Within HSE06, Sc$_3$Zn$_4$Si$_2$ (space group P$\bar{6}$2m) is found to have an elastic constant C33 of 180.0 GPa, an elastic constant C44 of 95.89 GPa, a Poisson's ratio (Hill average) of 0.184, a longitudinal speed of sound in a polycrystal of 6.358 km/s, a transverse speed of sound in a polycrystal of 3.957 km/s and an elastic Debye temperature of 508.0 K.
Within SG4, SrPbTe$_2$ (space group P4/mmm) is found to have an elastic constant C33 of 104.9 GPa, an elastic constant C44 of 10.28 GPa, a Poisson's ratio (Hill average) of 0.276, a longitudinal speed of sound in a polycrystal of 3.228 km/s, a transverse speed of sound in a polycrystal of 1.797 km/s and an elastic Debye temperature of 182.7 K.
Within HSE06, MgZrAg (space group P4/nmm) is found to have an elastic constant C33 of 84.22 GPa, an elastic constant C44 of 61.79 GPa, a Poisson's ratio (Hill average) of 0.245, a longitudinal speed of sound in a polycrystal of 4.587 km/s, a transverse speed of sound in a polycrystal of 2.665 km/s and an elastic Debye temperature of 320.8 K.
Within HSE06, BaPt$_3$Cu$_2$ (space group P6/mmm) is found to have an elastic constant C33 of 229.6 GPa, an elastic constant C44 of 54.85 GPa, a Poisson's ratio (Hill average) of 0.294, a longitudinal speed of sound in a polycrystal of 4.038 km/s, a transverse speed of sound in a polycrystal of 2.180 km/s and an elastic Debye temperature of 275.7 K.
LiAgCrO4 (space group I-4) (on the lattice of LiAgMoO4) was studied in PBEsol, where its elastic constant C33 equals 54.17 GPa, its elastic constant C44 equals 18.35 GPa, its Poisson's ratio (Hill average) equals 0.300, its longitudinal speed of sound in a polycrystal equals 3.680 km/s, its transverse speed of sound in a polycrystal equals 1.966 km/s and its elastic Debye temperature equals 262.9 K.
Ca$_7$Sb$_3$O$_2$ (space group I4/mmm) was studied in r²SCAN, where its elastic constant C33 equals 53.57 GPa, its elastic constant C44 equals 35.75 GPa, its Poisson's ratio (Hill average) equals 0.258, its longitudinal speed of sound in a polycrystal equals 4.875 km/s, its transverse speed of sound in a polycrystal equals 2.784 km/s and its elastic Debye temperature equals 318.2 K.
TaNb2W4Mo (space group R-3m) was studied in r²SCAN, where its elastic constant C33 equals 399.1 GPa, its elastic constant C44 equals 122.4 GPa, its Poisson's ratio (Hill average) equals 0.324, its longitudinal speed of sound in a polycrystal equals 5.147 km/s, its transverse speed of sound in a polycrystal equals 2.627 km/s and its elastic Debye temperature equals 344.1 K.
Within HSE06, CsLi$_2$Br$_3$ (space group P$\bar{4}$m2) is found to have an elastic constant C33 of 23.75 GPa, an elastic constant C44 of 11.01 GPa, a Poisson's ratio (Hill average) of 0.289, a longitudinal speed of sound in a polycrystal of 2.866 km/s, a transverse speed of sound in a polycrystal of 1.562 km/s and an elastic Debye temperature of 166.3 K.
Within PBEsol, TaNiGa2 (space group P4/mmm) is found to have an elastic constant C33 of 269.5 GPa, an elastic constant C44 of 102.3 GPa, a Poisson's ratio (Hill average) of 0.302, a longitudinal speed of sound in a polycrystal of 5.067 km/s, a transverse speed of sound in a polycrystal of 2.700 km/s and an elastic Debye temperature of 371.3 K.
Within PBEsol, Ba$_2$SrInO (space group P4/mmm) is found to have an elastic constant C33 of 64.55 GPa, an elastic constant C44 of 26.43 GPa, a Poisson's ratio (Hill average) of 0.258, a longitudinal speed of sound in a polycrystal of 3.521 km/s, a transverse speed of sound in a polycrystal of 2.011 km/s and an elastic Debye temperature of 213.4 K.
Nb$_4$Ag$_3$ (space group P6/mmm) (in the Nb$_4$Cu$_3$ lattice) was studied in r²SCAN, where its elastic constant C33 equals 498.9 GPa, its elastic constant C44 equals 72.81 GPa, its Poisson's ratio (Hill average) equals 0.365, its longitudinal speed of sound in a polycrystal equals 6.367 km/s, its transverse speed of sound in a polycrystal equals 2.936 km/s and its elastic Debye temperature equals 397.5 K.
BaRh$_3$Cu$_2$ (space group P6/mmm) was studied in r²SCAN, where its elastic constant C33 equals 211.0 GPa, its elastic constant C44 equals 62.21 GPa, its Poisson's ratio (Hill average) equals 0.324, its longitudinal speed of sound in a polycrystal equals 4.662 km/s, its transverse speed of sound in a polycrystal equals 2.380 km/s and its elastic Debye temperature equals 307.2 K.